Simulation summary

The 24 In atoms in low-density non-crystalline InGaZnO4 (mass density 5.53 g/cm³) (pristine structure from quench run 7) was studied in r²SCAN (remark: not checked against measurements; a learned potential made the glass), where its initial-state In 1s core-level shift (CLS) from the mean binding energy of all In sites, averaged over the 15 with 5 O nearest neighbours equals 0.03 eV and its initial-state In 1s core-level shift (CLS) from the mean binding energy of all In sites, averaged over the 8 with 6 O nearest neighbours equals -0.09 eV.